Relaxed structures from a DFT study of these cases:
- a 2-atom Co cluster on bare monoclinic ZrO2(-111)
- a single Co adatom on bare monoclinic ZrO2(-111)
- a 3-atom Co cluster on bare monoclinic ZrO2(-111)
- a 4-atom Co cluster on bare monoclinic ZrO2(-111)
- a 5-atom Co cluster on bare monoclinic ZrO2(-111)
- a 6-atom Co cluster on bare monoclinic ZrO2(-111)

They can include metastable forms and reference structures, such as a clean host or a free molecule. Learned potentials proposed many of the starting structures, and made any amorphous part.

A slab (CoO72Zr36, net moment 3 μB), relaxed in r2SCAN+rVV10 with the first 36 atoms held:
109
Lattice="11.9703 0 0 -4.9808 11.1149 0 0 0 27.3" pbc="T T F"
O 8.003 3.232 2
O 2.352 6.937 2
O -3.298 10.642 2
O 10.682 0.442 2.446
O 5.032 4.147 2.446
O -0.619 7.852 2.446
O 4.436 0.532 2.537
O -1.214 4.237 2.537
O 5.106 7.942 2.537
O 8.232 0.659 2.926
Zr 9.528 2.347 2.899
O 2.582 4.364 2.926
Zr 3.877 6.052 2.899
O -3.069 8.069 2.926
Zr -1.773 9.757 2.899
O 1.8 2.027 3.142
O 8.12 5.732 3.142
O 2.47 9.437 3.142
Zr 3.832 2.599 3.155
Zr -1.819 6.304 3.155
Zr 4.501 10.009 3.155
Zr 6.307 0.128 3.431
Zr 0.589 0.353 3.428
Zr 0.657 3.833 3.431
Zr 6.909 4.058 3.428
Zr 6.976 7.538 3.431
Zr 1.258 7.762 3.428
O 5.876 2.143 3.948
O 0.226 5.848 3.948
O 6.546 9.553 3.948
O -0.562 2.257 4.149
O 5.758 5.962 4.149
O 0.108 9.667 4.149
O 8.593 3.098 4.498
O 2.943 6.803 4.498
O -2.708 10.508 4.498
O 3.771 2.956 5.139
O -1.877 6.655 5.136
O 4.444 10.36 5.141
O 6.693 0.211 5.512
O 1.04 3.906 5.511
O 7.362 7.627 5.509
O 0.246 0.305 5.734
O 6.561 4.007 5.735
O 0.91 7.715 5.736
Zr 5.534 2.071 6.048
Zr 6.207 9.475 6.05
Zr -0.097 5.772 6.055
O 4.252 0.471 6.208
O -1.391 4.173 6.239
O 4.92 7.883 6.213
Zr -0.282 2.286 6.291
Zr 6.046 5.999 6.287
Zr 0.393 9.698 6.29
Zr 8.614 3.603 6.507
Zr 2.959 7.3 6.532
Zr -2.682 11.014 6.508
O 9.726 1.719 6.579
O 4.097 5.431 6.606
O -1.566 9.14 6.599
Zr 8.448 0.121 6.76
Zr 2.798 3.851 6.765
Zr -2.851 7.536 6.753
O 1.778 1.892 7.092
O 8.105 5.594 7.064
O 2.447 9.296 7.079
O 7.29 1.975 7.298
O 1.647 5.683 7.285
O -4.005 9.395 7.299
O 4.566 2.949 7.666
O -1.088 6.672 7.652
O 5.248 10.373 7.673
O -0.293 2.681 8.338
O 6.09 6.524 8.301
O 0.413 10.194 8.318
O 8.899 3.626 8.645
O 3.253 7.351 8.685
O -2.413 11.062 8.656
O 8.116 0.044 8.863
O 2.463 3.751 8.856
O -3.179 7.464 8.857
Zr 1.462 1.812 9.341
Zr 7.663 2.052 9.376
Zr 7.744 5.552 9.373
Zr 2.101 9.231 9.38
Zr -3.615 9.48 9.379
Zr 2.061 5.758 9.463
Zr -1.143 6.993 9.634
O 0.239 0.185 9.749
Zr 4.513 3.306 9.651
O 6.553 3.864 9.651
O 0.047 5.17 9.716
O 0.875 7.555 9.667
Zr 5.183 10.705 9.658
O 5.757 1.528 9.895
Zr -1.276 3.53 9.863
Zr 5.141 7.255 9.901
O 6.432 8.956 9.857
Zr -0.513 10.945 9.921
O 4.037 5.347 10.187
O 9.545 1.673 10.286
O -1.746 9.079 10.265
O 3.299 1.742 10.357
O -2.347 5.438 10.352
O 3.989 9.169 10.364
O 6.684 6.392 10.801
O 1.011 10.066 10.811
O 0.379 2.754 10.857
Co 1.004 4.418 11.571

A slab (CoO72Zr36, net moment 1 μB), relaxed in r2SCAN+rVV10 with the first 36 atoms held:
109
Lattice="11.9703 0 0 -4.9808 11.1149 0 0 0 27.3" pbc="T T F"
O 8.003 3.232 2
O 2.352 6.937 2
O -3.298 10.642 2
O 10.682 0.442 2.446
O 5.032 4.147 2.446
O -0.619 7.852 2.446
O 4.436 0.532 2.537
O -1.214 4.237 2.537
O 5.106 7.942 2.537
O 8.232 0.659 2.926
Zr 9.528 2.347 2.899
O 2.582 4.364 2.926
Zr 3.877 6.052 2.899
O -3.069 8.069 2.926
Zr -1.773 9.757 2.899
O 1.8 2.027 3.142
O 8.12 5.732 3.142
O 2.47 9.437 3.142
Zr 3.832 2.599 3.155
Zr -1.819 6.304 3.155
Zr 4.501 10.009 3.155
Zr 6.307 0.128 3.431
Zr 0.589 0.353 3.428
Zr 0.657 3.833 3.431
Zr 6.909 4.058 3.428
Zr 6.976 7.538 3.431
Zr 1.258 7.762 3.428
O 5.876 2.143 3.948
O 0.226 5.848 3.948
O 6.546 9.553 3.948
O -0.562 2.257 4.149
O 5.758 5.962 4.149
O 0.108 9.667 4.149
O 8.593 3.098 4.498
O 2.943 6.803 4.498
O -2.708 10.508 4.498
O 3.778 2.965 5.131
O -1.866 6.681 5.137
O 4.447 10.374 5.138
O 6.697 0.203 5.518
O 1.045 3.929 5.508
O 7.362 7.632 5.506
O 0.233 0.303 5.734
O 6.566 4.017 5.737
O 0.916 7.713 5.741
Zr 6.206 9.479 6.048
Zr 5.531 2.074 6.054
Zr -0.1 5.775 6.059
O 4.251 0.467 6.182
O -1.405 4.183 6.165
O 4.907 7.885 6.202
Zr -0.279 2.297 6.283
Zr 6.051 6.007 6.291
Zr 0.392 9.697 6.293
Zr 8.619 3.619 6.505
Zr 2.962 7.292 6.537
Zr -2.685 11.029 6.51
O 9.745 1.721 6.639
O 4.104 5.432 6.624
O -1.556 9.135 6.616
Zr 2.801 3.851 6.746
Zr 8.444 0.128 6.752
Zr -2.852 7.543 6.75
O 1.765 1.899 7.052
O 8.127 5.601 7.055
O 2.46 9.277 7.105
O 7.292 2 7.282
O 1.643 5.695 7.323
O -4.006 9.394 7.29
O 4.547 2.914 7.665
O -1.095 6.643 7.676
O 5.215 10.316 7.68
O -0.247 2.907 8.28
O 6.166 6.608 8.267
O 0.433 10.233 8.311
O -2.363 11.057 8.632
O 8.887 3.676 8.658
O 3.304 7.27 8.742
O 8.105 0.109 8.836
O 2.475 3.762 8.806
O -3.182 7.498 8.869
Zr 1.43 1.886 9.339
Zr 7.754 5.559 9.346
O 0.213 0.254 9.438
Zr 7.658 2.094 9.356
Zr 2.101 9.269 9.388
Zr -3.588 9.518 9.358
Zr 2.021 5.735 9.491
O 6.516 3.888 9.613
Zr -1.138 7.037 9.648
O 0.897 7.589 9.648
Zr 5.188 10.857 9.631
Zr 4.474 3.231 9.686
Zr 5.193 7.575 9.791
O 5.761 1.538 9.93
Zr -1.197 3.589 9.89
O 0.101 5.272 9.919
Zr -0.522 10.951 9.913
O 6.526 9.136 10.1
O 9.551 1.715 10.262
O -2.35 5.487 10.344
O -1.726 9.102 10.273
O 3.995 9.311 10.301
O 3.285 1.691 10.355
O 0.317 2.669 10.776
O 3.44 4.837 10.78
O 6.657 6.37 10.834
O 1.018 10.079 10.813
Co 4.93 5.74 11.189

A slab (CoO72Zr36, net moment 3 μB), relaxed in PBEsol with the first 36 atoms held:
109
Lattice="11.9703 0 0 -4.9808 11.1149 0 0 0 27.3" pbc="T T F"
O 8.003 3.232 2
O 2.352 6.937 2
O -3.298 10.642 2
O 10.682 0.442 2.446
O 5.032 4.147 2.446
O -0.619 7.852 2.446
O 4.436 0.532 2.537
O -1.214 4.237 2.537
O 5.106 7.942 2.537
O 8.232 0.659 2.926
Zr 9.528 2.347 2.899
O 2.582 4.364 2.926
Zr 3.877 6.052 2.899
O -3.069 8.069 2.926
Zr -1.773 9.757 2.899
O 1.8 2.027 3.142
O 8.12 5.732 3.142
O 2.47 9.437 3.142
Zr 3.832 2.599 3.155
Zr -1.819 6.304 3.155
Zr 4.501 10.009 3.155
Zr 6.307 0.128 3.431
Zr 0.589 0.353 3.428
Zr 0.657 3.833 3.431
Zr 6.909 4.058 3.428
Zr 6.976 7.538 3.431
Zr 1.258 7.762 3.428
O 5.876 2.143 3.948
O 0.226 5.848 3.948
O 6.546 9.553 3.948
O -0.562 2.257 4.149
O 5.758 5.962 4.149
O 0.108 9.667 4.149
O 8.593 3.098 4.498
O 2.943 6.803 4.498
O -2.708 10.508 4.498
O 3.77 2.951 5.132
O -1.878 6.652 5.13
O 4.442 10.356 5.135
O 6.688 0.21 5.505
O 1.035 3.905 5.505
O 7.358 7.627 5.502
O 0.247 0.304 5.726
O 6.562 4.005 5.726
O 0.91 7.714 5.726
Zr 5.529 2.064 6.035
Zr -0.101 5.765 6.041
Zr 6.201 9.467 6.036
O 4.247 0.469 6.2
O -1.395 4.171 6.229
O 4.915 7.881 6.204
Zr -0.28 2.287 6.281
Zr 6.048 5.999 6.275
Zr 0.395 9.699 6.278
Zr 8.607 3.602 6.499
Zr 2.952 7.298 6.524
Zr -2.688 11.013 6.5
O 9.727 1.719 6.573
O 4.098 5.432 6.597
O -1.566 9.14 6.591
Zr -2.851 7.541 6.745
Zr 8.448 0.126 6.752
Zr 2.8 3.857 6.754
O 1.773 1.891 7.08
O 8.1 5.594 7.051
O 2.441 9.295 7.066
O 7.292 1.973 7.281
O 1.647 5.682 7.266
O -4.004 9.393 7.282
O 4.564 2.95 7.645
O -1.093 6.668 7.635
O 5.242 10.371 7.653
O -0.289 2.697 8.322
O 6.093 6.538 8.28
O 0.416 10.205 8.298
O 8.89 3.627 8.633
O -2.419 11.064 8.641
O 3.251 7.354 8.671
O 8.111 0.043 8.844
O 2.464 3.75 8.833
O -3.183 7.465 8.839
Zr 1.462 1.81 9.313
Zr 7.739 5.548 9.347
Zr 7.661 2.052 9.353
Zr 2.068 5.756 9.443
Zr 2.097 9.225 9.354
Zr -3.615 9.483 9.356
Zr 4.509 3.306 9.625
O 6.548 3.863 9.621
Zr -1.149 6.995 9.608
O 0.871 7.548 9.641
Zr 5.179 10.704 9.63
O 0.233 0.189 9.718
O 0.049 5.163 9.707
Zr -1.284 3.529 9.84
O 5.759 1.531 9.888
Zr 5.144 7.258 9.875
O 6.433 8.962 9.852
Zr -0.51 10.946 9.894
O 4.041 5.345 10.156
O -1.747 9.078 10.231
O 3.302 1.74 10.317
O 9.543 1.669 10.252
O -2.348 5.442 10.313
O 3.988 9.17 10.328
O 0.376 2.747 10.841
O 6.676 6.382 10.773
O 1.002 10.056 10.783
Co 0.962 4.412 11.467

A slab (CoO72Zr36, net moment 3 μB), relaxed in rev-vdW-DF2 with the first 36 atoms held:
109
Lattice="11.9703 0 0 -4.9808 11.1149 0 0 0 27.3" pbc="T T F"
O 8.003 3.232 2
O 2.352 6.937 2
O -3.298 10.642 2
O 10.682 0.442 2.446
O 5.032 4.147 2.446
O -0.619 7.852 2.446
O 4.436 0.532 2.537
O -1.214 4.237 2.537
O 5.106 7.942 2.537
O 8.232 0.659 2.926
Zr 9.528 2.347 2.899
O 2.582 4.364 2.926
Zr 3.877 6.052 2.899
O -3.069 8.069 2.926
Zr -1.773 9.757 2.899
O 1.8 2.027 3.142
O 8.12 5.732 3.142
O 2.47 9.437 3.142
Zr 3.832 2.599 3.155
Zr -1.819 6.304 3.155
Zr 4.501 10.009 3.155
Zr 6.307 0.128 3.431
Zr 0.589 0.353 3.428
Zr 0.657 3.833 3.431
Zr 6.909 4.058 3.428
Zr 6.976 7.538 3.431
Zr 1.258 7.762 3.428
O 5.876 2.143 3.948
O 0.226 5.848 3.948
O 6.546 9.553 3.948
O -0.562 2.257 4.149
O 5.758 5.962 4.149
O 0.108 9.667 4.149
O 8.593 3.098 4.498
O 2.943 6.803 4.498
O -2.708 10.508 4.498
O 3.767 2.955 5.148
O -1.881 6.656 5.145
O 4.439 10.358 5.151
O 6.694 0.212 5.52
O 1.042 3.907 5.52
O 7.364 7.629 5.517
O 0.243 0.302 5.748
O 6.558 4.004 5.748
O 0.906 7.712 5.748
Zr 5.531 2.069 6.057
Zr -0.101 5.77 6.063
Zr 6.203 9.472 6.059
O 4.247 0.468 6.221
O -1.397 4.17 6.249
O 4.914 7.88 6.227
Zr -0.28 2.288 6.306
Zr 6.048 6.001 6.301
Zr 0.395 9.701 6.304
Zr 8.606 3.595 6.522
Zr 2.95 7.292 6.548
Zr -2.69 11.008 6.522
O 9.725 1.714 6.592
O 4.097 5.426 6.622
O -1.567 9.136 6.614
Zr 8.446 0.116 6.783
Zr 2.796 3.846 6.786
Zr -2.852 7.531 6.775
O 1.774 1.889 7.109
O 8.101 5.59 7.081
O 2.443 9.292 7.097
O 7.284 1.967 7.322
O 1.64 5.677 7.309
O -4.011 9.388 7.323
O 4.565 2.939 7.691
O -1.088 6.661 7.678
O 5.248 10.363 7.7
O 6.083 6.522 8.328
O 0.406 10.191 8.346
O -0.3 2.68 8.366
O 8.898 3.623 8.668
O 3.253 7.348 8.708
O -2.413 11.062 8.679
O 8.111 0.035 8.893
O 2.461 3.744 8.885
O -3.183 7.458 8.887
Zr 1.457 1.808 9.371
Zr 7.659 2.047 9.407
Zr 7.739 5.546 9.405
Zr 2.095 9.223 9.413
Zr -3.618 9.478 9.411
Zr 2.061 5.752 9.498
Zr 4.506 3.296 9.684
O 6.546 3.859 9.68
Zr -1.151 6.985 9.669
O 0.869 7.546 9.706
Zr 5.176 10.695 9.693
O 0.232 0.183 9.79
O 0.045 5.156 9.753
O 5.756 1.52 9.943
Zr -1.286 3.521 9.905
Zr 5.135 7.246 9.941
O 6.43 8.948 9.9
Zr -0.519 10.936 9.961
O 4.032 5.34 10.239
O 9.535 1.665 10.333
O -1.756 9.075 10.311
O 3.293 1.732 10.401
O -2.354 5.431 10.396
O 3.981 9.16 10.412
O 6.681 6.379 10.846
O 0.385 2.752 10.905
O 1.007 10.053 10.856
Co 0.983 4.423 11.61

A slab (Co2O72Zr36, net moment 4 μB), relaxed in r2SCAN+rVV10 with the first 36 atoms held:
110
Lattice="11.9703 0 0 -4.9808 11.1149 0 0 0 27.3" pbc="T T F"
O 8.003 3.232 2
O 2.352 6.937 2
O -3.298 10.642 2
O 10.682 0.442 2.446
O 5.032 4.147 2.446
O -0.619 7.852 2.446
O 4.436 0.532 2.537
O -1.214 4.237 2.537
O 5.106 7.942 2.537
O 8.232 0.659 2.926
Zr 9.528 2.347 2.899
O 2.582 4.364 2.926
Zr 3.877 6.052 2.899
O -3.069 8.069 2.926
Zr -1.773 9.757 2.899
O 1.8 2.027 3.142
O 8.12 5.732 3.142
O 2.47 9.437 3.142
Zr 3.832 2.599 3.155
Zr -1.819 6.304 3.155
Zr 4.501 10.009 3.155
Zr 6.307 0.128 3.431
Zr 0.589 0.353 3.428
Zr 0.657 3.833 3.431
Zr 6.909 4.058 3.428
Zr 6.976 7.538 3.431
Zr 1.258 7.762 3.428
O 5.876 2.143 3.948
O 0.226 5.848 3.948
O 6.546 9.553 3.948
O -0.562 2.257 4.149
O 5.758 5.962 4.149
O 0.108 9.667 4.149
O 8.593 3.098 4.498
O 2.943 6.803 4.498
O -2.708 10.508 4.498
O 3.772 2.959 5.139
O -1.875 6.667 5.133
O 4.446 10.366 5.139
O 6.694 0.209 5.511
O 1.042 3.903 5.509
O 7.362 7.629 5.508
O 0.249 0.311 5.734
O 6.562 4.01 5.732
O 0.91 7.718 5.737
Zr 5.533 2.072 6.046
Zr 6.206 9.476 6.047
Zr -0.095 5.772 6.054
O 4.25 0.471 6.194
O -1.395 4.174 6.211
O 4.918 7.886 6.211
Zr -0.281 2.293 6.289
Zr 6.046 6.002 6.282
Zr 0.394 9.698 6.291
Zr 8.616 3.61 6.503
Zr 2.955 7.293 6.538
Zr -2.68 11.023 6.508
O 9.733 1.722 6.598
O 4.102 5.432 6.61
O -1.561 9.14 6.616
Zr -2.85 7.536 6.749
Zr 8.447 0.124 6.756
Zr 2.798 3.86 6.769
O 1.772 1.899 7.102
O 8.1 5.597 7.063
O 2.453 9.291 7.084
O 7.292 1.979 7.292
O 1.644 5.684 7.269
O -4.004 9.401 7.291
O 4.571 2.939 7.668
O -1.108 6.636 7.658
O 5.245 10.369 7.67
O -0.265 2.773 8.331
O 6.097 6.551 8.294
O 0.431 10.234 8.308
O 8.903 3.631 8.637
O 3.271 7.331 8.705
O -2.402 11.071 8.651
O 8.12 0.055 8.857
O 2.497 3.78 8.857
O -3.18 7.479 8.855
Zr 1.465 1.842 9.35
Zr 7.669 2.061 9.365
Zr 7.738 5.563 9.371
Zr 2.108 9.236 9.372
Zr -3.605 9.497 9.366
Zr 2.031 5.776 9.507
Zr -1.154 7.013 9.635
O 0.846 7.586 9.56
Zr 5.186 10.737 9.648
O 0.239 0.21 9.695
Zr 4.529 3.281 9.655
O 6.561 3.868 9.65
O 0.049 5.21 9.841
O 5.767 1.531 9.909
Zr -1.283 3.551 9.862
Zr 5.167 7.318 9.883
O 6.447 8.991 9.875
Zr -0.507 10.944 9.916
O 9.55 1.689 10.273
O 4.134 5.343 10.263
O -2.365 5.442 10.343
O -1.742 9.088 10.261
O 3.305 1.726 10.352
O 4.002 9.197 10.351
O 6.692 6.424 10.798
O 1.014 10.055 10.806
O 0.323 2.713 10.869
Co 1.154 4.264 11.596
Co 3.036 5.386 11.906

A slab (Co2O72Zr36, net moment 4 μB), relaxed in r2SCAN+rVV10 with the first 36 atoms held:
110
Lattice="11.9703 0 0 -4.9808 11.1149 0 0 0 27.3" pbc="T T F"
O 8.003 3.232 2
O 2.352 6.937 2
O -3.298 10.642 2
O 10.682 0.442 2.446
O 5.032 4.147 2.446
O -0.619 7.852 2.446
O 4.436 0.532 2.537
O -1.214 4.237 2.537
O 5.106 7.942 2.537
O 8.232 0.659 2.926
Zr 9.528 2.347 2.899
O 2.582 4.364 2.926
Zr 3.877 6.052 2.899
O -3.069 8.069 2.926
Zr -1.773 9.757 2.899
O 1.8 2.027 3.142
O 8.12 5.732 3.142
O 2.47 9.437 3.142
Zr 3.832 2.599 3.155
Zr -1.819 6.304 3.155
Zr 4.501 10.009 3.155
Zr 6.307 0.128 3.431
Zr 0.589 0.353 3.428
Zr 0.657 3.833 3.431
Zr 6.909 4.058 3.428
Zr 6.976 7.538 3.431
Zr 1.258 7.762 3.428
O 5.876 2.143 3.948
O 0.226 5.848 3.948
O 6.546 9.553 3.948
O -0.562 2.257 4.149
O 5.758 5.962 4.149
O 0.108 9.667 4.149
O 8.593 3.098 4.498
O 2.943 6.803 4.498
O -2.708 10.508 4.498
O 3.772 2.959 5.146
O -1.878 6.672 5.127
O 4.449 10.364 5.135
O 6.696 0.216 5.509
O 1.045 3.905 5.514
O 7.359 7.627 5.51
O 0.25 0.31 5.734
O 6.559 4.01 5.738
O 0.907 7.717 5.735
Zr 6.214 9.479 6.045
Zr 5.534 2.077 6.05
Zr -0.105 5.772 6.054
O 4.253 0.469 6.184
O -1.399 4.173 6.195
O 4.927 7.882 6.228
Zr -0.274 2.293 6.288
Zr 6.042 6.001 6.302
Zr 0.392 9.7 6.286
Zr 8.616 3.618 6.515
Zr 2.962 7.281 6.512
Zr -2.674 11.026 6.516
O 9.733 1.73 6.592
O 4.091 5.42 6.595
O -1.548 9.136 6.629
Zr 8.455 0.146 6.735
Zr -2.852 7.532 6.745
Zr 2.793 3.844 6.784
O 1.784 1.893 7.097
O 8.085 5.605 7.072
O 2.468 9.288 7.053
O 7.29 1.986 7.297
O 1.647 5.688 7.269
O -3.994 9.401 7.291
O -1.147 6.611 7.638
O 4.567 2.931 7.693
O 5.253 10.384 7.652
O -0.269 2.773 8.313
O 6.035 6.456 8.341
O 0.48 10.289 8.305
O 8.891 3.64 8.651
O 3.281 7.335 8.674
O -2.344 11.041 8.66
O 8.124 0.059 8.835
O 2.479 3.79 8.892
O -3.202 7.463 8.861
Zr 2.202 9.233 9.271
Zr 1.442 1.87 9.388
Zr 7.686 2.06 9.376
Zr 7.717 5.541 9.393
O 0.79 7.633 9.375
Zr -3.597 9.485 9.367
Zr 1.99 5.81 9.465
Zr -1.195 6.993 9.628
Zr 5.217 10.763 9.625
O 0.267 0.18 9.674
Zr 4.522 3.263 9.684
O 6.544 3.841 9.707
O 0.056 5.248 9.787
Zr -1.203 3.563 9.899
Zr 5.145 7.324 9.946
O 6.453 8.964 9.866
Zr -0.504 10.917 9.897
O 5.79 1.474 9.961
O 9.558 1.67 10.266
O -1.743 9.07 10.278
O 4.036 9.245 10.315
O 3.323 1.722 10.367
O 3.954 5.269 10.423
O -2.373 5.438 10.37
O 0.344 2.706 10.803
O 6.663 6.402 10.829
O 0.989 9.848 10.848
Co 1.293 7.953 11.425
Co 3.06 6.354 11.796

A slab (Co2O72Zr36, net moment 4 μB), relaxed in PBEsol with the first 36 atoms held:
110
Lattice="11.9703 0 0 -4.9808 11.1149 0 0 0 27.3" pbc="T T F"
O 8.003 3.232 2
O 2.352 6.937 2
O -3.298 10.642 2
O 10.682 0.442 2.446
O 5.032 4.147 2.446
O -0.619 7.852 2.446
O 4.436 0.532 2.537
O -1.214 4.237 2.537
O 5.106 7.942 2.537
O 8.232 0.659 2.926
Zr 9.528 2.347 2.899
O 2.582 4.364 2.926
Zr 3.877 6.052 2.899
O -3.069 8.069 2.926
Zr -1.773 9.757 2.899
O 1.8 2.027 3.142
O 8.12 5.732 3.142
O 2.47 9.437 3.142
Zr 3.832 2.599 3.155
Zr -1.819 6.304 3.155
Zr 4.501 10.009 3.155
Zr 6.307 0.128 3.431
Zr 0.589 0.353 3.428
Zr 0.657 3.833 3.431
Zr 6.909 4.058 3.428
Zr 6.976 7.538 3.431
Zr 1.258 7.762 3.428
O 5.876 2.143 3.948
O 0.226 5.848 3.948
O 6.546 9.553 3.948
O -0.562 2.257 4.149
O 5.758 5.962 4.149
O 0.108 9.667 4.149
O 8.593 3.098 4.498
O 2.943 6.803 4.498
O -2.708 10.508 4.498
O 3.769 2.952 5.14
O -1.882 6.662 5.125
O 4.45 10.36 5.127
O 6.689 0.218 5.501
O 1.038 3.9 5.505
O 7.357 7.626 5.505
O 0.252 0.306 5.726
O 6.56 4.01 5.729
O 0.905 7.713 5.727
Zr 5.529 2.07 6.037
Zr -0.111 5.763 6.042
Zr 6.21 9.468 6.032
O 4.251 0.467 6.191
O -1.404 4.173 6.198
O 4.923 7.877 6.216
Zr -0.271 2.29 6.276
Zr 6.042 6.003 6.298
Zr 0.391 9.699 6.27
Zr 8.606 3.619 6.509
Zr 2.954 7.278 6.505
Zr -2.68 11.019 6.511
O 9.732 1.732 6.578
O 4.09 5.415 6.578
O -1.551 9.134 6.611
Zr 8.457 0.154 6.719
Zr -2.85 7.535 6.742
Zr 2.793 3.844 6.771
O 2.464 9.29 7.023
O 1.781 1.888 7.086
O 8.078 5.604 7.068
O 1.645 5.678 7.245
O 7.291 1.986 7.279
O -3.993 9.394 7.279
O -1.129 6.637 7.63
O 5.248 10.385 7.627
O 4.564 2.932 7.674
O -0.271 2.772 8.292
O 6.019 6.458 8.333
O 0.465 10.254 8.294
O 8.877 3.635 8.641
O 3.266 7.33 8.645
O -2.343 11.029 8.651
O 8.117 0.058 8.807
O -3.208 7.454 8.846
O 2.479 3.773 8.873
Zr 2.214 9.235 9.23
Zr -3.599 9.475 9.349
Zr 1.439 1.855 9.366
Zr 7.68 2.056 9.352
Zr 7.695 5.537 9.379
Zr 1.978 5.78 9.439
O 0.805 7.601 9.448
O 0.264 0.172 9.64
Zr -1.209 6.975 9.619
Zr 5.219 10.763 9.592
Zr 4.513 3.248 9.657
O 6.53 3.832 9.701
O 0.039 5.226 9.76
O 5.782 1.462 9.93
Zr -1.209 3.549 9.87
Zr 5.123 7.327 9.939
O 6.453 8.965 9.867
Zr -0.5 10.891 9.884
O 9.549 1.655 10.235
O 3.323 1.712 10.341
O -2.386 5.432 10.343
O -1.747 9.054 10.25
O 4.043 9.248 10.271
O 3.928 5.293 10.402
O 0.333 2.687 10.774
O 6.643 6.395 10.809
O 1.001 9.825 10.832
Co 1.503 7.942 11.315
Co 2.952 6.314 11.729

A slab (Co2O72Zr36, net moment 4 μB), relaxed in rev-vdW-DF2 with the first 36 atoms held:
110
Lattice="11.9703 0 0 -4.9808 11.1149 0 0 0 27.3" pbc="T T F"
O 8.003 3.232 2
O 2.352 6.937 2
O -3.298 10.642 2
O 10.682 0.442 2.446
O 5.032 4.147 2.446
O -0.619 7.852 2.446
O 4.436 0.532 2.537
O -1.214 4.237 2.537
O 5.106 7.942 2.537
O 8.232 0.659 2.926
Zr 9.528 2.347 2.899
O 2.582 4.364 2.926
Zr 3.877 6.052 2.899
O -3.069 8.069 2.926
Zr -1.773 9.757 2.899
O 1.8 2.027 3.142
O 8.12 5.732 3.142
O 2.47 9.437 3.142
Zr 3.832 2.599 3.155
Zr -1.819 6.304 3.155
Zr 4.501 10.009 3.155
Zr 6.307 0.128 3.431
Zr 0.589 0.353 3.428
Zr 0.657 3.833 3.431
Zr 6.909 4.058 3.428
Zr 6.976 7.538 3.431
Zr 1.258 7.762 3.428
O 5.876 2.143 3.948
O 0.226 5.848 3.948
O 6.546 9.553 3.948
O -0.562 2.257 4.149
O 5.758 5.962 4.149
O 0.108 9.667 4.149
O 8.593 3.098 4.498
O 2.943 6.803 4.498
O -2.708 10.508 4.498
O -1.884 6.67 5.138
O 4.444 10.363 5.144
O 3.767 2.957 5.156
O 6.697 0.218 5.518
O 1.046 3.905 5.521
O 7.361 7.628 5.519
O 0.248 0.306 5.748
O 0.903 7.714 5.747
O 6.557 4.007 5.752
Zr 5.531 2.075 6.061
Zr -0.109 5.769 6.064
Zr 6.211 9.475 6.054
O 4.248 0.467 6.201
O -1.405 4.171 6.211
O 4.921 7.879 6.24
Zr -0.271 2.294 6.303
Zr 6.043 6.003 6.32
Zr 0.393 9.701 6.298
Zr 8.606 3.612 6.531
Zr 2.953 7.274 6.526
Zr -2.682 11.017 6.532
O 9.733 1.726 6.604
O 4.09 5.413 6.605
O -1.55 9.131 6.638
Zr 8.454 0.142 6.755
Zr 2.792 3.837 6.805
Zr -2.853 7.527 6.768
O 1.782 1.888 7.116
O 8.082 5.602 7.091
O 2.464 9.286 7.069
O 7.284 1.979 7.322
O 1.639 5.679 7.292
O -4.002 9.392 7.318
O 4.569 2.922 7.72
O -1.138 6.612 7.666
O 5.252 10.373 7.677
O -0.278 2.765 8.34
O 0.466 10.267 8.337
O 6.02 6.449 8.372
O 8.888 3.635 8.676
O 3.274 7.33 8.691
O -2.341 11.033 8.685
O 8.119 0.051 8.861
O 2.477 3.777 8.922
O -3.209 7.451 8.892
Zr 2.204 9.224 9.298
Zr 1.437 1.86 9.423
Zr 7.681 2.052 9.409
Zr 7.705 5.534 9.43
Zr -3.602 9.477 9.401
Zr 1.989 5.793 9.497
O 0.788 7.622 9.454
O 0.26 0.173 9.703
Zr 4.514 3.249 9.721
O 6.534 3.831 9.749
Zr -1.209 6.977 9.668
Zr 5.211 10.754 9.658
O 0.047 5.234 9.822
Zr -1.212 3.55 9.937
O 6.449 8.956 9.917
Zr -0.51 10.899 9.94
O 5.786 1.459 9.998
Zr 5.13 7.313 9.995
O 9.548 1.659 10.312
O -1.754 9.058 10.327
O 3.316 1.707 10.415
O -2.384 5.425 10.421
O 4.028 9.238 10.356
O 3.939 5.265 10.475
O 0.34 2.692 10.847
O 6.659 6.391 10.875
O 1 9.834 10.899
Co 1.32 7.93 11.446
Co 3 6.391 11.79
